Calculated properties

Within r²SCAN+rVV10, IrO2(110) on top of ZnIn2Te4(100) is found to have a shortest distance across of 1.97 Å and an interface dipole of 0.827 eV.

ZrS2(0001) on top of MgAs4(100) was studied in r²SCAN+rVV10 with HSE06 band edges, where its valence offset (film less substrate) equals -0.832 eV and its conduction offset (film less substrate) equals -0.564 eV.

I4/mcm Fe2B(001) on Fd-3m MgSc2S4(100) was studied in r²SCAN+rVV10, where its shortest distance across equals 2.36 Å and its interface dipole equals -0.587 eV.

Within r²SCAN+rVV10 with HSE06 band edges, P213 CoSi(110) on Pnma YF3(010) (remark: this method failed a lab check: a barrier's change between two metals on one substrate) is found to have an electron barrier of 4.25 eV and a hole barrier of 6.06 eV.

Within r²SCAN+rVV10, tetragonal PbTiO3(100) on top of InSb(110) is found to have a work of separation of 0.360 J/m², a shortest distance across of 2.16 Å and an interface dipole of -0.0656 eV.

the interface of AlP with In0.4375Al0.4375Ga0.125P grown on GaAs(001) was studied in HSE06 with spin–orbit coupling, where its electron barrier from the first layer into the second equals 0.438 eV, its hole barrier from the first layer into the second equals -0.160 eV, its theoretical first layer's gap equals 1.89 eV and its theoretical second layer's gap equals 2.16 eV.

Within r²SCAN+rVV10, Lu(0001) on top of Na2O(111) (remark: this method failed a lab check: work of separation) is found to have a work of separation of 1.05 J/m².

Within r²SCAN+rVV10 with HSE06 band edges, MoSi2(001)/La2O2Te(101), lattice match 2 (remark: this method failed a lab check: a barrier's change between two metals on one substrate) is found to have an electron barrier of 2.29 eV and a hole barrier of 0.323 eV.

Within dielectric-dependent PBE0, amorphous Ca0.6Si0.4O1.4 on a GaN substrate (remark: a learned potential made the glass) is found to have a theoretical insulator gap of 6.78 eV.

Within r²SCAN+rVV10 with HSE06 band edges, Pnna BiTaO4(010) on C2/c SnNb2O6(100) is found to have a valence offset (film less substrate) of -1.55 eV and a conduction offset (film less substrate) of 0.179 eV.

Within r²SCAN+rVV10, the Au(111)/β-NaFeO2-structured LiGaO2(010) interface is found to have a spacing of 2.23 Å.

NdPO4(001) on top of YNiBi(110) was studied in r²SCAN+rVV10, where its work of separation equals 1.31 J/m², its shortest distance across equals 2.21 Å and its interface dipole equals -0.201 eV.

Cmcm ScGe2(010) on Im-3m W(111), fit 3 was studied in r²SCAN+rVV10, where its work of separation equals 4.36 J/m², its shortest distance across equals 2.48 Å and its contact potential equals 0.876 eV.

Within r²SCAN+rVV10, Pnma Nb2C(100) on Im-3m Mo(100) is found to have a work of separation of 5.24 J/m², a shortest distance across of 2.28 Å and a contact potential of -0.547 eV.

Within r²SCAN+rVV10 with HSE06 band edges, TiSi2(010) [Cmcm]/Na2Se(110), lattice match 2 (remark: this method failed a lab check: a barrier's change between two metals on one substrate) is found to have an electron barrier of 0.357 eV and a hole barrier of 2.59 eV.

Within r²SCAN+rVV10 with HSE06 band edges, MoSe2(0001) on top of ZnGa2O4(111) is found to have a valence offset (film less substrate) of 0.271 eV and a conduction offset (film less substrate) of -2.75 eV.

Within r²SCAN+rVV10, Pt2Si(112) on top of WS2(0001) (remark: this method failed a lab check: work of separation) is found to have a work of separation of 0.562 J/m².

Within r²SCAN, rock-salt VC [Fm-3m] is found to have a magnetic moment of 0.00 μB/atom.

the Ni(111)/B-type pentoxide-structured Ta2O5(100) interface was studied in r²SCAN+rVV10, where its spacing equals 1.67 Å.

Within r²SCAN+rVV10, PtSn(10-10) on top of cubic La2O3(110) (remark: this method failed a lab check: work of separation) is found to have a work of separation of 1.46 J/m².

the interface of CdS0.8125Se0.1875 with CdS grown on InP(001) was studied in HSE06 with spin–orbit coupling, where its electron barrier from the first layer into the second equals 0.0272 eV, its hole barrier from the first layer into the second equals 0.160 eV, its theoretical first layer's gap equals 1.90 eV and its theoretical second layer's gap equals 2.09 eV.

Au(111) on top of YPO4(110) was studied in r²SCAN+rVV10, where its shortest distance across equals 2.45 Å and its interface dipole equals 0.324 eV.

the In(101)/X2 oxyorthosilicate-structured Y2SiO5(001) interface was studied in r²SCAN+rVV10 (remark: this method failed a lab check: a work of adhesion's change between two substrates), where its work of separation equals 0.770 J/m², its work of adhesion (at most twice the metal's surface energy) equals 0.774 J/m² and its contact angle equals 60.2 degrees.

Ni2Si(100) on top of Ti(0001) was studied in r²SCAN+rVV10, where its work of separation equals 4.80 J/m², its shortest distance across equals 2.32 Å and its contact potential equals -0.0883 eV.